Simulation summary

With LDA, we obtain for Sn4Nb5 [I4/m, No. 87] a net magnetic moment μ of 0.0 μB/atom.

With r²SCAN, we obtain for AlScTe3 [Cmc21, No. 36] a net magnetic moment μ of 0.0 μB/atom.